crystal & space group & system & functional & remark & surface energy referenced to the bulk and molecular H$_{2}$ [J m⁻²] \\
\hline
cubic elemental silicon (Si) & Ia$\bar{3}$ & (110) face, 7.1 Å film, hydrogen-capped & DFT (LDA) & doubtful: it includes the strain energy of another functional's geometry & -0.076 \\
zinc-blende SiGe & F$\bar{4}$3m & (110) face, 11.8 Å film, hydrogen-capped & DFT-r2SCAN & - & 0.231 \\